According to transition-state theory on HSE06-D3(BJ)//r²SCAN+rVV10, the reaction O-H* + Ru(tmm)(CO)3 → O-Ru(CO)3(tmm·H)* (Ru(tmm)(CO)3 = tricarbonyl(trimethylenemethane)ruthenium) at a full inhibitor layer of benzoic acid (bound by PhCOOH + OH* → C7H5O2* + H2O; 0.7 per nm²) on methylated amorphous SiO2 (a model of SiOCH), with 2.8 Si-CH3 and 1.4 OH per nm² (1.45 nm² cell, gas at 10 Pa) (remark: not checked against measurements; one patch of a glass that a learned potential made; the slab may have a lower form; with estimated vibrations) has a log10[k(250 °C)/s⁻¹] for the adsorbed precursor state reacting of -6.1.

According to PBEsol, interstitially segregated C at the Σ3 (111)[11̄0] STGB in bcc W (GB doped with 1 C per 0.17 nm², tension along z (GB normal) at 0 K, εxx = εyy = 0, 30-site bicrystal, min. width 4.5 Å, inter-GB distance 14 Å, εzz referred to the undoped bicrystal length, σzz > 0 for tension) has a normal stress at 0% strain of -3.2 GPa, a normal stress at 3% strain of 11.3 GPa, a normal stress at 6% strain of 22.5 GPa, a normal stress at 9% strain of 30.8 GPa, a normal stress at 12% strain of 36.6 GPa and a normal stress at 15% strain of 40.8 GPa.

According to r²SCAN with a full core hole, an O atom (neighbours Zn at 1.91 Å (which has 3 O), Ga at 1.93 Å (4 O), Zn at 1.99 Å (4 O), Zn at 2.17 Å (4 O); 2.67 Å from the defect) at an O vacancy (charge 0; the missing O was bonded to 1 Ga and 3 Zn; nearest metals Zn at 1.5 Å, Ga at 1.5 Å, Zn at 2.0 Å, Zn at 2.3 Å and Zn at 3.4 Å) in non-crystalline In–Ga–Zn oxide with [In]:[Ga]:[Zn] = 1:3:6 (remark: such values missed their lab check; a learned potential made the glass) has an O K-edge XANES onset shift (same atom, with defect minus without) of -0.23 eV and a change in oxygen K-edge X-ray absorption centroid energy from that of the same atom without the defect of -0.11 eV.

At the r²SCAN+rVV10 level, HfI4 adsorbed on bare Si(100), with buckled dimers (p(2×2)) (coverage 0.85 per nm², intact) (remark: this method missed its lab check) shows an E_slab+ads − E_slab − E_ads,free of -2.31 eV.

At the one-shot HSE06 on r²SCAN+rVV10 orbitals and geometries level, a free-standing Hf₀.₅Zr₀.₅O₂ slab (parent phase: antipolar orthorhombic Pbca, orientation: (011), cation layers: 5) (10.0 x 5.2 x 5.1 Å reference cell for hkl, interleaved Hf and Zr planes, uncovered surfaces) (remark: this method missed its lab check; it may have no barrier to the lower form; only metastable; the k-mesh can miss a band edge) shows an ionisation potential from the bulk valence band maximum at the higher-vacuum-level face of 7.86 eV and an ionization energy from the bulk VBM at the surface with the lower vacuum level of 7.29 eV.

At the LC-ωPBE level, a Si dangling bond (backed by three Si, a centre of the Pb family) near the interface of SiO2 on Si(110) (0.9 Å into the Si from interface 1, total charge 0, reaction: Si• + H2O → Si-OH + H) (remark: one path at one site in one model; the bonds that change differ from those named; the released atom ends up bonded, not free; not checked against measurements) shows an energy of the transition state with respect to the neutral dangling bond plus free H₂O of 1.09 eV and a final-state energy relative to the isolated neutral dangling bond and gas-phase H₂O of -0.05 eV.

According to r²SCAN+rVV10 with HSE06 band edges, Ag on Sn's site in α-SnO in P4/nmm (with the pure elements as reservoirs) (remark: an unsure finite-size correction; not converged with the cell's size; not checked against measurements) has an energy of defect formation with the Fermi level at the gap centre of 1.55 eV and a favoured charge state with the Fermi energy at the middle of the band gap of -1 e.

According to r²SCAN-D4//ωB97X-D3(BJ), the removal of one bromine atom from an isolated IrO₂Br₂ molecule to leave IrO₂Br (remark: not checked against measurements) has a 0 K bond dissociation energy of 1.29 eV.

According to HSE06//r²SCAN+rVV10, the reaction HF(g) → HF(surface, split or whole) on HF-treated amorphous HfO₂ with 5.0 HF/nm² adsorbed on a surface that started with 6.7 OH/nm² (1.20 nm² surface cell) (remark: not checked against measurements; a rebuilt layer, which a real surface needn't reach; one patch of a glass that a learned potential made) has an avg. reaction energy, zero to current coverage of -1.19 eV and a mean ΔE_rxn from 3.3 nm⁻² up to this coverage of -1.05 eV.

According to TASK on r²SCAN+rVV10 geometries, the short-circuited TiC(111)/wz-Al₀.₆₇Sc₀.₃₃N(0001)/TiC(111) heterostructure with each electrode terminated by its C plane (8 cation monolayers, zigzag-chain minority-cation order, rs-TiC epitaxially strained to the film, single-domain state) (remark: the same calculation in r2SCAN+rVV10 missed its lab check; the electrode is strained by up to 7.1%; an electrode reconstructed; an interface reacted; a band edge is near the Fermi level in r2SCAN+rVV10, so carriers may spill into the film; includes any change in the interface's bonding) has a change in electron barrier height on polarisation reversal (pointing away from the electrode minus towards it) of 1.69 eV.

According to r²SCAN ΔSCF on r²SCAN+rVV10 geometries, a C atom (bonded to 3 H and Si; C-Si 1.86 Å; one of 4 alike) of intact adsorbed SiMe3(NHSiMe3) on Ru(0001), with a quarter layer of O in hcp hollows (2×2) (coverage 0.99 per nm²) (remark: not checked against measurements) has an initial-state part of the C 1s shift (relative to C bonded to 3 H and Si in gaseous SiMe3(NHSiMe3), after adding the adsorbate-free surface's work function) of 1.06 eV.

At the RPBE ΔSCF on r²SCAN+rVV10 geometries level, a surface Ta atom (bonded to 5 N, and to C of the adsorbate; 0.7 Å below the adsorbate-free surface's top heavy atom) beside intact adsorbed SiMe3(NHSiMe3) on bare cubic TaN(100), distorted (coverage 0.65 per nm²) (remark: its lab check passed, but had no case like this; the thin slab distorts; the surface is metastable, as it has a lower form; the slab is probably too thin, so it may be 0.4 eV off; at best metastable, as a reacted form is lower) shows a Ta 4f7/2 binding energy shift relative to the substrate peak of -0.13 eV.

At the transition-state theory on optB88-vdW//r²SCAN+rVV10 (no better than guessing on published processes) level, the initial uptake of tricarbonyl(2,3-dimethylbutadiene)ruthenium after the inhibitor acetic acid (100 Pa; a full layer wherever it stays) on clean Ru(0001) compared with amorphous SiO₂ with an OH density of 4.1 nm⁻² (partial pressure of the precursor: 10 Pa) (remark: r2SCAN+rVV10 missed its lab check on sticking probabilities; first steps on ideal surfaces, not a film's selectivity; one patch of a glass that a learned potential made; the slab has a lower form; this approach missed its lab check on selectivity; uptake on Ru(0001) is rough; uptake on SiO2 may be too high) shows a lg of the substrate-to-substrate uptake rate ratio, Ru(0001) divided by SiO₂, T = 150 °C of -15.2.

According to HSE06, V_S in free-standing monolayer GaS (remark: such values missed their lab check) has a (-1/0) charge transition level above the VBM of 2.63 eV, a (-1/0) charge transition level below the CBM of 0.61 eV, an ε(0/-1) vs. vacuum of -4.15 eV, a (-2/-1) charge transition level above the VBM of 3.36 eV, a (-2/-1) charge transition level below the CBM of -0.12 eV and an ε(-1/-2) vs. vacuum of -3.42 eV.

At the CCSD(T)//ωB97X-D3(BJ) level, the removal of one chlorine atom from an isolated ScCl₂(NCO) molecule to leave ScCl(NCO) (remark: not checked against measurements) shows a 0 K bond dissociation energy of 5.53 eV.

At the HSE06 on r²SCAN geometries level, an O atom (bonded to 1 In, 2 Ga and 1 Zn; 3.65 Å from the defect) at interstitial H (charge +1; as a hydroxyl; nearest metals In at 2.4 Å, In at 2.6 Å, Ga at 2.9 Å, In at 3.0 Å and Ga at 3.1 Å) in a-InGaZnO₄ (remark: such values missed their lab check; a learned potential made the glass) shows a ¹⁷O NMR quadrupolar coupling parameter C_Q of 2.89 MHz.

According to transition-state theory on RPBE//r²SCAN+rVV10, the etch step *Nb + *F → NbF(g) (the Nb is an adatom, and takes F from the terrace) on Nb(110) with a terrace F coverage of 0.8 nm⁻² (1.23 nm² surface cell) (remark: not checked against measurements; a higher saddle may lie on the way; its electronic state is in doubt; the products lie above the transition state) has a log10 of the first-order rate constant k (s⁻¹) for crossing the barrier at 25 °C of 4.5, a log10 of the first-order rate constant k (s⁻¹) for crossing the barrier at 250 °C of 8.1 and a log10 of the first-order rate constant k (s⁻¹) for crossing the barrier at 600 °C of 10.1.

According to ωB97M-V without VV10//ωB97X-D3(BJ), gaseous Mo(PhEt)2 (name: bis(ethylbenzene)molybdenum) has a permanent electric dipole moment of 0.39 D.

According to HSE06, substitutional Cl on the S site in freestanding 1T-HfS₂ monolayer (remark: such sites, shapes and spins missed their lab check) has a total magnetic moment (spin only) in charge state +1 of 0.0 μ_B, a d_min(Cl–Hf) in charge state +1 of 2.71 Å and a Bader charge of the Cl atom in charge state +1 of -0.72 e.

According to r²SCAN, an In atom (with a share of the trapped electrons; neighbours O at 2.18, 2.23, 2.27, 2.29 and 2.42 Å; nearest metal Ga at 2.64 Å; 2.75 Å from the defect) at interstitial H (charge -1; as a hydroxyl; nearest metals Zn at 2.3 Å, Ga at 2.4 Å, Ga at 2.4 Å, In at 2.8 Å and In at 2.9 Å) in non-crystalline In–Ga–Zn oxide with [In]:[Ga]:[Zn] = 2:2:1 (remark: such values missed their lab check, which had only other elements; a learned potential made the glass; it may ionize in a larger cell; metals trap two of the electrons, and in HSE06 such forms are almost never as stable as charge +1) has a ¹¹⁵In quadrupole coupling C_Q (eQV_zz/h) of -277 MHz and a quadrupolar asymmetry parameter ηQ of 0.28.

According to HSE06-D3(BJ)//r²SCAN+rVV10, the reaction Ni* + SiF4(g) → [1 Si in Ni's place, with 2 F adsorbed]* + NiF2(g) at a top Ni atom (originally bonded to 5 O) on unpassivated NiO(100) surface (1.38 nm² surface cell) (remark: not checked against measurements) has a ΔE_rxn of the conversion of 2.86 eV.

According to ωB97X-D3(BJ), gaseous Si(OtBu)2⁺ (doublet, cation of: bis(tert-butoxo)silicon) has a Si partial atomic charge (Hirshfeld) of 0.69 e, a Hirshfeld charge on each tert-butoxo ligand of 0.15 e, a Hirshfeld Nα − Nβ for the Si atom of 0.67 and a Hirshfeld spin population on each tert-butoxo ligand of 0.17.

According to PBE0-D3(BJ)/SMD//B3LYP-D4 with no outer waters, the aqueous conversion of [Zn(NO3)(H2O)5]⁺ (octahedral, singlet, ligand bound by 1 O) to [Zn(NO3)(H2O)4]⁺ (trigonal bipyramidal, singlet, ligand bound by 1 O) (balanced by liquid water; ligand, in any protonation state: nitrate) (remark: not checked against measurements) has a ΔG° at 25 °C of 7.1 kJ/mol.

At the B2GP-PLYP-D3(BJ)//ωB97X-D3(BJ) level, the gas-phase DEA reaction CH₂FO + e⁻ → HCOF⁻ + H (parent molecule: fluoromethoxy radical) (remark: not checked against measurements) shows a thermodynamic threshold (T = 0 K) of 0.95 eV.

According to HSE06 ΔSCF, a C atom (bonded to 4 Si at 1.82 to 1.88 Å; 1.8 Å from the defect's centre; 2.3 Å into the 4H-SiC from the interface) at a Si dangling bond (backed by three C) (charge 0; spin moment 1 μB; 0.8 Å into the 4H-SiC from the interface) in a stack of SiO₂ on (112̄0) 4H-SiC (remark: atoms' shifts narrowly missed their lab check; one small model of the interface; the mean of any spin-split line) has a ΔBE(C 1s) vs. the interior average of defect-free 4H-SiC of -0.15 eV.

At the scalar-relativistic Hartree-Fock level, an isolated pair of neutral He and Sc atoms (lowest electronic state found, relative to the separate atoms) (remark: not checked against measurements) shows a V(r = 2 Å) of 0.791 eV, a V(r = 2.2 Å) of 0.587 eV, a V(r = 2.4 Å) of 0.444 eV, a V(r = 2.6 Å) of 0.332 eV, a V(r = 2.8 Å) of 0.243 eV and a V(r = 3 Å) of 0.174 eV.

At the PBE0-D3(BJ)//ωB97X-D3(BJ) level, gaseous Ga(NCO)3 (name: tris(isocyanato)gallium) (remark: not checked against measurements) shows a vertical ionization potential of 10.92 eV, an adiabatic ionization energy of 10.74 eV, an electron affinity at the fixed neutral geometry of 0.46 eV, an adiabatic EA of 2.15 eV and a vertical detachment energy (VDE) of the anion of 3.51 eV.

At the PBEsol ΔSCF on r²SCAN geometries level, an O atom (bonded to 4 Hf at 2.16 to 2.30 Å; 4.6 Å into the monoclinic HfO2(001) from the electrode's outer plane) in a stack of monoclinic HfO₂(001) slab confined between the (001) faces of two TaN electrodes (remark: atoms' shifts narrowly missed their lab check; one small model of the interface; the stack has a lower, rebuilt form; the shift's zero is unsure by a few tenths of an eV) shows an O 1s XPS chemical shift referenced to the average binding energy of sites 3 to 5.5 Å from the metal in monoclinic HfO₂(001) of -0.05 eV, an oxygen 1s chemical shift excluding final-state screening, referred to the average photoemission line in monoclinic-phase HfO₂(001) between 3 and 5.5 Å from the metal of 0.05 eV and an O 1s final-state shift in BE vs. the average 3–5.5 Å from the metal in m-HfO₂(001) of -0.10 eV.

According to r²SCAN+rVV10, polar orthorhombic (Pca21) ZrO2 with Sc on 6.25% of the cation sites and compensating vacancies on 1.56% of the O sites ((001) film at -3% biaxial strain, one quasi-random Zr30Sc2O63 cell, lowest unconstrained path found for polarization reversal in 32 formula units) has a cell volume per cation at the saddle point of 32.67 Å³ and a calculated VBM–CBM gap (at the transition state) of 3.85 eV.

At the B2GP-PLYP-D3(BJ)//ωB97X-D3(BJ) level, gaseous SiBrI3 (name: bromotriiodosilane) shows a vertical ionization potential of 9.32 eV.

According to PBEsol, F segregant at the Σ11 (113)[11̄0] STGB in fcc Cu (one solute per 0.85 nm² of boundary area) (remark: the same calculation in r2SCAN missed its lab check) has an energy change on moving the solute from a substitutional site in bulk Cu to the most stable segregation site of -0.43 eV.

At the HSE06 level, O_i point defect near the interface of a-Al₂O₃ on a-InGaZn₄O₇ (in amorphous Al₂O₃, 1.4 Å from interface 2, coordinated by 2 Al and 1 In in charge state +1 and by 2 Al and 1 In in charge state -2) (remark: one site in one model; the defect moves or rebonds away from this site; this method missed its lab check) shows a one third of the trace of the 17O hyperfine tensor A, atom with the most spin, charge state +1 of -55.2 MHz.